{"formula": "gaseous SiCl3(hmds)", "case": "name: (bis(trimethylsilyl)amino)trichlorosilane", "xc": "binary-encounter-Bethe (BEB) theory on G0W0 levels//ωB97X-D3(BJ)", "remark": "not checked against measurements", "k_ion (Maxwellian electrons, kBT = 2 eV) [m³/s]": 7.2e-16, "k_ion (Maxwellian electrons, kBT = 3 eV) [m³/s]": 7e-15, "k_ion (Maxwellian electrons, kBT = 5 eV) [m³/s]": 5.1e-14, "k_ion (Maxwellian electrons, kBT = 10 eV) [m³/s]": 2.8e-13}
{"formula": "Nb3Al", "sg": "Pm-3n", "case": "substrate-free layer, 0.46 nm thick, parallel to the (100) plane, 3 atomic planes, Al/Nb termination top and bottom", "xc": "PBEsol on rescaled r2SCAN geometries", "remark": "this method missed its lab check on elements' work functions", "electron work function [eV]": 4.22}
{"formula": "clean Ta(110)", "case": "reaction B2H6 → H* + B2H5* (dissociative adsorption), surface cell area 1.23 nm²", "xc": "RPBE//r2SCAN+rVV10", "remark": "not checked against measurements", "product energy referenced to the separated reactants, at the energetically preferred site found [eV]": -1.45}
{"formula": "amorphous In-Ga-Zn oxide (In:Ga:Zn = 1:1:2)", "case": "Ga atom (bonded to 4 O; 3.39 Å from the defect) at interstitial H (charge +1; as a hydroxyl; nearest metals Zn at 2.4 Å, Zn at 2.6 Å, Ga at 2.6 Å, In at 2.8 Å and Ga at 2.8 Å)", "xc": "LAK on r2SCAN geometries", "remark": "such values missed their lab check; a learned potential made the glass", "⁷¹Ga quadrupole coupling constant (C_Q) [MHz]": -9.4}
{"formula": "surface-hydroxylated (0001) α-Al2O3 (areal density of bridging OH = 15.3 nm⁻²)", "case": "C atom (in a molecule with no bond to the surface; bonded to 3 H and O; one of 3 alike) of intact adsorbed SiPh(OMe)3, coverage 0.73 × 10¹⁴ cm⁻²", "xc": "r2SCAN ΔSCF on r2SCAN+rVV10 geometries", "remark": "its lab check passed, but had no case like this", "EB(C 1s) (adsorbate-free surface E_vac = 0, calibrated to one experimental line) [eV]": 291.53}
{"formula": "HfO2", "sg": "Pca2_1", "case": "defect pair of an interstitial H atom and a substitutional Ti impurity at the Hf site, charge -2, spin 1/2, about C1 symmetry, nucleus: O with 2 Hf at 2.05 to 2.07 Å, 1 Ti at 2.08 Å and 1 H at 2.34 Å, 2.08 Å from the atom with the most spin", "xc": "r2SCAN on HSE06 geometries", "remark": "the electron may be partly the host's own; in a test radical the isotropic part was over 25% off the all-electron value", "¹⁷O Fermi contact term [MHz]": 3.40, "A_dip(¹⁷O) (A∥ = A_iso + 2A_dip) [MHz]": -1.17}
{"formula": "α-cristobalite SiO2 (101) with silanol number αOH = 4.9 nm⁻² (single silanols)", "case": "C atom (in C6H8Ir; bonded to H, 2 C and Ir; one of 4 alike) of the adsorbed product of the step O-H* + Ir(MeCp)(chd) → O-Ir(chd)* + MeCpH (chd = 1,3-cyclohexadiene), coverage 0.61 × 10¹⁴ cm⁻²", "xc": "HSE06 ΔSCF on r2SCAN+rVV10 geometries", "remark": "its lab check passed, but had no case like this; the product may have lower forms", "EB(C 1s) (adsorbate-free surface E_vac = 0, calibrated to one experimental line) [eV]": 290.79}
{"formula": "YAG (Y3Al5O12)", "sg": "Ia-3d", "case": "substitutional Ce impurity at the Y site", "xc": "r2SCAN with HSE06 band edges", "remark": "not checked against measurements", "zero-phonon line (ZPL) for hole capture at q = 0 [eV]": 3.46, "lattice relaxation energy for hole capture by the 0 charge state [eV]": 0.85, "average phonon energy for hole capture in charge state 0 [meV]": 72, "Huang–Rhys factor S (lower bound, hole capture, q = 0)": 11.7, "classical barrier for nonradiative hole capture in charge state 0 [eV]": 2.02, "luminescence band width at 300 K for capture of a hole by the defect with charge 0 [eV]": 0.62}
{"formula": "IrO2", "sg": "P4_2/mnm", "case": "vacancy-mediated migration of Co, Ir-site species + V_Ir pair, chemical-potential range cut off by elemental precipitation or spontaneous vacancies, stability against other compounds not imposed", "xc": "r²SCAN", "remark": "this method missed its lab check; a lower path may be missing; diffusion in real samples may be far faster", "activation energy of diffusion with equilibrium vacancies, Ir-rich [eV]": 8.17, "activation energy of diffusion with equilibrium vacancies, O-rich [eV]": 5.31}
{"formula": "amorphous multicomponent oxide with In, Ga and Zn cations in a mole ratio of 1:3:6", "case": "O atom (bonded to 1 Ga and 3 Zn; 2.58 Å from the defect) at interstitial H (charge -1; as H on metal; nearest metals Zn at 1.7 Å, Zn at 1.9 Å, Zn at 2.0 Å, Zn at 3.1 Å and Zn at 3.4 Å)", "xc": "r²SCAN", "remark": "not checked against measurements; a learned potential made the glass; usually not the lowest form at this charge; includes a lasting rearrangement of the glass; without the cell's charged background, about 0.2 eV higher per unit of positive charge; with the core hole its sign may differ", "initial-state ΔBE(O 1s) vs. the O mean in the defect-free film [eV]": -0.18, "O 1s BE shift (initial state only, same atom, defective minus pristine) [eV]": 0.25}
{"formula": "SiH2Cl2 adsorbed on Si-terminated tetragonal WSi2(112) precovered with 18.5 W per nm²", "case": "1.24 nm² cell", "xc": "r2SCAN+rVV10//rev-vdW-DF2", "remark": "the same calculation in rev-vdW-DF2 missed its lab check on clean surfaces; the surface itself rearranges; an adsorbed state may be short-lived; it may split as it lands; the layer is metastable", "adsorbate binding energy (negative = attractive) [eV]": -4.27}
{"formula": "Co(iPr-amd)2/O2 thermal ALD of Co on Co(0001)", "case": "doses: 10 Pa for 2 s then 100 Pa for 10 s, with 5 s purges, iPr-amd: N,N'-diisopropylacetamidinate", "xc": "a mean-field microkinetic model on r2SCAN+rVV10//rev-vdW-DF2 (worse than guessing on published processes)", "remark": "this model missed its lab check; the growth of metal is probably false, as such processes give oxides; the precursor already loosens a ligand as it lands; the model has no sink for the precursor's carbon, so any that stays limits growth; the precursor may be bound too weakly, as this method favours another spin; saturation is unsure, as dense layers rebuild the surface", "onset temperature of the ALD window in a scan from 50 to 400 °C [°C]": 325}
{"formula": "bare GaAs(110)", "case": "C atom (in C4H10Ga; bonded to 3 H and C; one of 2 alike) of reacted GaEt3 (split into C4H10Ga (on As) and C2H5 (on Ga)), coverage 0.74 per nm²", "xc": "r2SCAN on r2SCAN+rVV10 geometries", "remark": "other products may be lower", "ground-state QTAIM charge of C [e]": 0.03, "Bader charge on core-ionised C, counting the hole's positive charge [e]": -1.09, "Bader electron gain ΔN of the adsorbate in response to core ionization (overestimates the transferred charge)": 0.19}
{"formula": "Ru2Al3", "sg": "I4/mmm", "case": "interstitial B atom, most favorable B site, 2 Al + 4 Ru coordination, μ_B = μ(α-rhombohedral B)", "xc": "RPBE on rescaled r2SCAN geometries", "remark": "not checked against measurements", "heat of solution without zero-point correction [eV]": 0.92}
{"formula": "ligand-exchange pathway from GeH4 + AlI3 to GeH3I + AlHI2 in the gas phase", "xc": "ωB97M-V//ωB97X-D3(BJ)", "ratio of the Eckart tunneling-corrected to the uncorrected rate constant for the highest TS at 100 °C": 1, "ratio of the Eckart tunneling-corrected to the uncorrected rate constant for the highest TS at 200 °C": 1, "ratio of the Eckart tunneling-corrected to the uncorrected rate constant for the highest TS at 300 °C": 1, "ratio of the Eckart tunneling-corrected to the uncorrected rate constant for the highest TS at 400 °C": 1}
{"formula": "Si2H6* → SiH3SiH2* + H* on the Si-terminated CoSi2(111) surface with 5.4 SiCl/nm² preadsorbed", "case": "1.12 nm² surface supercell", "xc": "rev-vdW-DF2", "remark": "this method missed its lab check on clean surfaces' barriers; an adsorbed state may be short-lived", "transition-state energy relative to the separately adsorbed products [eV]": 1.32}
{"formula": "a-InZnO (In:Zn = 5:1)", "case": "O atom (bonded to 3 In and 1 Zn at 2.01 to 2.50 Å), defect-free quenched configuration #7", "xc": "HSE06 on r2SCAN geometries", "remark": "such values missed their lab check; a learned potential made the glass", "¹⁷O QCC (C_Q) [MHz]": 2.98}
{"formula": "gas-phase addition Mo((CH3)3CN)2(N(CH3)2)2 + CH3OH → Mo((CH3)3CNH)((CH3)3CN)(N(CH3)2)2(CH3O)", "xc": "ωB97M-V//ωB97X-D3(BJ)", "remark": "not checked against measurements", "enthalpy barrier at 298 K with respect to the free reactants on the singlet potential energy surface [kJ/mol]": 42.0}
{"formula": "bilayer of α-In2Se3-type Ga2Te3 (fourfold side down) with its upper layer shifted 5/12 of the cell's long diagonal from AbBcA AbBcA stacking", "case": "sites lettered from the bottom, anions in capitals, AbBcA BcCaB is at 1/3", "xc": "r2SCAN+rVV10", "remark": "not checked against measurements; rough, as the gap is nearly or fully closed; a layer's own planes slip at some shifts, so it may keep its form only by symmetry", "total energy minus that of the AbBcA BcCaB stacking [meV per unit cell]": -1.31, "vdW gap d_vdW (atomic plane to atomic plane) [Å]": 3.413, "electrostatic potential step Δφ across the slab (vacuum above minus below) [mV]": -1114.9}
{"formula": "reaction TiCpCl2* → TiCl2* + (Cp)* on Si-terminated TiSi(210) (axes b < c < a)", "xc": "rev-vdW-DF2", "remark": "this method missed its lab check; DFT didn't follow the whole path", "Ea from the adsorbed reactant [eV]": 1.17}
{"formula": "perovskite polymorph of PbZrO3", "case": "fully optimized at 0 GPa, R3c space group", "xc": "HSE06 on r2SCAN+rVV10 geometries", "remark": "not checked against measurements", "calculated VBM–CBM gap [eV]": 4.09}
{"formula": "5-atom Mg cluster on the Mo(110) surface", "case": "unreacted with the surface", "xc": "PBEsol", "remark": "the same calculation in r2SCAN+rVV10 missed its lab check", "energy of the heaped or upright form relative to the flat-lying form [eV]": 1.41}
{"formula": "the reaction SiH3N(CH3)2* → N(CH3)2* + SiH3* on Ni-terminated δ-Ni2Si(100) (axes b < a < c) precovered with 13.4 Si per nm²", "case": "1.05 nm² cell", "xc": "rev-vdW-DF2", "remark": "this method missed its lab check on clean surfaces' barriers; the surface itself rearranges", "Ea from the adsorbed reactant [eV]": 0.52, "ETS − E(gas-phase reactant) [eV]": -0.48}
{"formula": "C", "sg": "Fd-3m", "case": "Co on C's site, charge -1, spin 1, about C3v symmetry, nucleus: C with 3 C at 1.49 to 1.52 Å and 1 Co at 1.76 Å, 1.76 Å from the atom with the most spin, mean of 3 alike", "xc": "DD-PBE0 on HSE06 geometries", "isotropic HFCC for ¹³C [MHz]": 3.02, "anisotropic ¹³C HFC A_aniso (A∥ = A_iso + 2A_aniso) [MHz]": 9.85, "spin-up minus spin-down electron count in the atom's Voronoi cell [electrons]": 0.151}
{"formula": "fourth transition state in the aqueous cleavage of the Si-O bond of Si(NH2)2(OH)-OSiH3 (a cluster model of silicon oxynitride) by HF with HCl", "case": "3 further explicit waters, etchant at 1 mol/L, its parts already together, associative path; at this point: Si-O forms", "xc": "B3LYP-D4/C-PCM", "internuclear distance of the scissile Si–O bond to the leaving group [Å]": 1.654, "unsigned wavenumber of the imaginary mode [1/cm]": 70, "interatomic distance r(Si-O) for the developing bond [Å]": 2.903, "attack angle relative to the bond to the leaving group [°]": 175}
{"formula": "bare rutile SnO2(110)", "case": "ordered monolayer of the phosphonic acid C4H11O3P (R-PO(OH)2 → RPO3H* + H*, R = butyl, H* on a surface anion), 4.66 molecules per nm², 2 per cell", "xc": "r2SCAN+rVV10 on rev-vdW-DF2 geometries", "remark": "this kind of calculation missed its lab check; sensitive to the slab's thickness; such changes were mostly too negative; not every molecule is bonded to the surface; protons moved, so the layer isn't quite the equation's product", "surface-dipole contribution to the work function change on coating (vacuum-level step, no band bending) [eV]": -2.22}
{"formula": "gaseous NiBr(NH2)", "case": "name: amidobromonickel", "xc": "G0W0@ωB97X-D3(BJ)//ωB97X-D3(BJ)", "remark": "not checked against measurements", "negative of the energy of occupied level 7 relative to vacuum, counted from the highest, degenerate levels grouped [eV]": 11.3, "negative of the energy of occupied level 8 relative to vacuum, counted from the highest, degenerate levels grouped [eV]": 11.4, "negative of the energy of occupied level 9 relative to vacuum, counted from the highest, degenerate levels grouped [eV]": 11.6, "negative of the energy of occupied level 10 relative to vacuum, counted from the highest, degenerate levels grouped [eV]": 12.1, "negative of the energy of occupied level 11 relative to vacuum, counted from the highest, degenerate levels grouped [eV]": 12.4, "negative of the energy of occupied level 12 relative to vacuum, counted from the highest, degenerate levels grouped [eV]": 13.0}
{"formula": "individual Ni atom on the (110) surface of Ag", "xc": "transition-state theory on r2SCAN+rVV10", "remark": "this method missed its lab check on barriers; the adatom is metastable, as it's lower once it enters or rearranges the surface; the prefactor is assumed, and may be tenfold off", "kex per path, adatom ↔ surface atom (T = 25 °C) [s⁻¹]": 6.6e+07, "kex per path, adatom ↔ surface atom (T = 100 °C) [s⁻¹]": 5.5e+08, "kex per path, adatom ↔ surface atom (T = 250 °C) [s⁻¹]": 6.1e+09, "kex per path, adatom ↔ surface atom (T = 400 °C) [s⁻¹]": 2.3e+10}
{"formula": "O vacancy with added H near the Al2O3/Ge(001) interface", "case": "d = 0.4 Å from interface 1 (upper Ge(001)/a-Al2O3 interface) into amorphous Al2O3", "xc": "r²SCAN", "remark": "one site in one model; this method missed its lab check", "Ge–H interatomic distance, q = +1 [Å]": 1.521, "harmonic Ge-H stretch wavenumber, charge state +1 [1/cm]": 2176, "anharmonic Ge-H stretch wavenumber, charge state +1 [1/cm]": 2114, "harmonic ν̃(Ge–D) for defect charge +1 [1/cm]": 1550, "ν_anh(Ge-D), charge +1 [1/cm]": 1518}
{"formula": "reaction of H2SO4 with Ga(OH)2(H2O)–NHGa(OH)2(H2O) (model compound for GaN) that cleaves the Ga–N linkage in aqueous solution", "case": "pathway with the new ligand coordinating to the metal first, 3 additional explicit waters, preformed etchant complex at 1 mol/L", "xc": "ωB97M-V/C-PCM//B3LYP-D4", "remark": "this method missed its lab check; the change with temperature is unreliable; the metal has fewer neighbors than in many solids, so may react far more easily than its film; the metal may hold too few waters; ωB97M-V's barriers on metals are below measured ones; forms with a further bridge, which can be much lower, were left out", "log10(k_Eyring/s⁻¹) per bond at 80 °C with 1 mol/L pre-associated etchant": 1.3, "log10(k_Eyring/s⁻¹) per bond at 160 °C with 1 mol/L pre-associated etchant": 3.6}
{"formula": "hydrolysis of the Si-H bond of SiH2(GeH3)-H (a cluster model of SiGe) by water assisted by H3PO4 in aqueous solution", "case": "reactants plus 3 explicit H2O, etchant conc. 1 M, direct non-adduct route", "xc": "PBE0-D3(BJ)/SMD//B3LYP-D4", "remark": "this method missed its lab check", "effective activation Gibbs energy at 25 °C (maximum rise above the lowest preceding minimum, reactants included) [kJ/mol]": 126.6, "decadic logarithm of the Eyring–Polanyi rate per bond in s⁻¹ at 25 °C with etchant at 1 mol dm⁻³": -9.4}
{"formula": "Er-substituted polar orthorhombic ZrO2 with Er on 6.25% of cation sites and 1.56% of the O sites vacant to compensate it", "case": "(001) film with εxx = εyy = 0% in the film plane, one Zr30Er2O63 SQS supercell, all polar units switched together via the tetragonal phase", "xc": "r²SCAN", "remark": "the same calculation in r2SCAN+rVV10 missed its lab check; real films switch at far lower fields", "ideal coercive field from the steepest point of the switching energy profile, forward [MV/cm]": 7.6, "backward intrinsic coercive field (maximum-slope estimate from the switching path) [MV/cm]": 5.7}